Task: estimate the rev-vdW-DF2 result for the ligand-dissociation step Ru(cyclo[CH2CHCHCHCHCH])* ⟶ Ru* + cyclo[CH2CHCHCHCHCH]* at the Ru(10-11) surface (remark: this method puts whole depositions too far uphill).
Answer: ΔE of reaction with adsorbates at infinite separation -0.18 eV